First-principles data

Q: What does DFT (LDA) give for a vanadium atom occupying a manganese lattice site in MnCoGe (P6$_3$/mmc) (25% V)?
A: The near-Fermi-level density of states (DOS, window half-width ≈ 0.4 eV) is 0.930 states/eV per atom, the electron spin polarization in an energy window around E$_F$ is -11.94 %, the net μ$_{spin}$ per cell is 7.111 Bohr magnetons and the largest local magnetic moment (spin contribution) is 2.247 Bohr magnetons.

Q: What does DFT-PBEsol give for a neutral palladium vacancy (VPd) (site 5 of 5) in MoPd$_{12}$Au$_3$ (P4/mmm) (32-atom cell)?
A: The near-Fermi-level density of states (DOS, window half-width ≈ 0.4 eV) is 1.091 states/eV per atom.

Task: estimate the DFT (r2SCAN) result for HfZrPt12Ag2 (I4/mmm).
Answer: near-Fermi-level density of states (DOS, window half-width ≈ 0.4 eV) 0.756 states/eV per atom

Task: estimate the rev-vdW-DF2 result for Pd$_6$InSb (P$\bar{6}$m2).
Answer: near-Fermi-level density of states (DOS, window half-width ≈ 0.4 eV) 0.464 states/eV per atom